Calculated properties

gas-phase reaction MoO2Cl2 + C6H5OH → MoO(OC6H5)(OH)Cl2, second reactant: a molecular model of a phenolic hydroxyl; surface modeled: an oxidised carbon mask, or a resist by PW6B95-D3(BJ)//ωB97X-D3(BJ) (remark: not checked against measurements) -> reaction enthalpy at 298 K -25.2 kJ/mol